DFT results

| crystal | space group | case | theory | result | experimental value |
|---|---|---|---|---|---|
| Mg₅ZnO₆ | C2/m | -2% (001) biaxial strain | PBEsol+D3 | theoretical band gap 3.86 eV | - |
| Pb₃ZrTi₂O₉ | P4mm | - | PBE | single-crystal elastic constant C13 51.26 GPa; single-crystal elastic constant C33 37.61 GPa; single-crystal elastic constant C44 27.25 GPa; νH 0.272; longitudinal wave velocity of the polycrystalline aggregate 3.713 km/s; polycrystalline shear wave velocity 2.077 km/s | - |
| SnSi₃C₂Ge₂ | Cmm2 | external pressure of 7.5 GPa | PET-OMat-S (machine-learned potential) | volume per atom 15.6 Å3/atom | - |
| ScLuO₃ | P3m1 | - | PBE | reciprocal of the direction-averaged inverse hole effective mass 0.820 m₀ | - |
| ordered MoSe₀.₅Te₁.₅ | - | freestanding sheet, uniaxial strain of -0.5% in the sheet plane, transverse to the shortest primitive vector | PBEsol | theoretical band gap 1.23 eV | - |
| Hg₃S₂Se | C2 | +2% biaxial strain in (001), no Poisson relaxation | PBE+D3(BJ) | nearest-neighbor distance averaged over all atoms 2.420 Å; shortest S nearest-neighbour distance 2.388 Å; largest S–ligand distance in the first coordination shell 2.413 Å | - |
| berlinite AlPO₄ | P3₂21 | external pressure of 20 GPa | RPBE | reciprocal of the direction-averaged inverse hole effective mass 3.175 m₀ | - |
| GaN | P6₃/mmc | - | PBE+D2 | mean clamped-ion dielectric constant 9.539 | GaN (hexagonal, P63mc): electronic permittivity = 5.35 (298 K) |